Calculated properties

We ran DFT (PBEsol) on randomly placed Pd atoms on Al sites in Pd2Al3 (P-3m1) (6.0 per 100 lattice sites, or 10% of the Al sites) and found that its shortest Pd–Pd distance is 2.59 angstrom, its minimum interatomic distance r_min for Pd-Al pairs is 2.41 angstrom and its shortest Al–Al distance is 2.76 angstrom.
We ran DFT (PBEsol) on randomly placed Al atoms on Pd sites in PdAl (P213) (6.2 per 100 lattice sites, or 12% of the Pd sites) and found that its shortest Pd–Pd distance is 2.88 angstrom, its minimum interatomic distance r_min for Pd-Al pairs is 2.46 angstrom and its shortest Al–Al distance is 2.60 angstrom.